transition-state theory on r2SCAN+rVV10 (no better than guessing on published processes) gives the initial uptake of tricarbonyl(trimethylenemethane)ruthenium after the inhibitor ethanol (100 Pa; a full layer wherever it stays) on bare TiN(100) versus amorphous Si3N4 with 4.3 NH2 and 4.3 NH per nm² (precursor at 10 Pa) (remark: this method missed its lab check on sticking probabilities; first steps on ideal surfaces, not a film's selectivity; one patch of a glass that a learned potential made; the limits are for a further step that takes 1 s or no time; the slab has a lower form; this approach missed its lab check on selectivity; uptake on Si3N4 is rough; uptake on TiN(100) may be too low) a lower bound of log10 of the TiN(100)-to-Si3N4 uptake-rate ratio at 150 °C of -20.4, a lower bound of log10 of the TiN(100)-to-Si3N4 uptake-rate ratio at 250 °C of -17.3, a lower bound of log10 of the TiN(100)-to-Si3N4 uptake-rate ratio at 350 °C of -16.4, an upper-bound log10 uptake-rate ratio TiN(100)/Si3N4 at 150 °C of -16.3, an upper-bound log10 uptake-rate ratio TiN(100)/Si3N4 at 250 °C of -12.2 and an upper-bound log10 uptake-rate ratio TiN(100)/Si3N4 at 350 °C of -10.2.